Compound & Symmetry & System & Method & Remark & Result \\
\hline
Be$_2$Cd$_3$STe$_4$ & Imm2 & - & MACE-MPA-0 (machine-learned potential) & - & Voigt–Reuss–Hill shear modulus 18.44 GPa; Hill-averaged Young's modulus 48.54 GPa; highest Γ-point phonon frequency of the simulation cell 453.9 cm⁻¹; excess enthalpy over a mechanical mixture of Imm2 Be$_5$STe$_4$ and Imm2 Cd$_5$STe$_4$ 34.44 meV atom⁻¹; Poisson's ratio (Hill) 0.316; longitudinal wave speed c$_L$ in a polycrystal 3.598 km/s \\
HfTaGaC & P$\bar{3}$m1 & - & rev-vdW-DF2 & doubtful: it includes the strain energy of another functional's geometry & formation enthalpy -0.7 eV atom⁻¹ \\
PdP$_2$O$_6$ & Pmna & +1.5% uniaxial strain along [100] & DFT (PBEsol) & without LO-TO splitting & highest-frequency Γ mode without LO–TO splitting 1167 cm⁻¹ \\
TaRh & Pnma & - & hybrid DFT (HSE06) & doubtful: it includes the strain energy of another functional's geometry & formation enthalpy -0.6 eV atom⁻¹ \\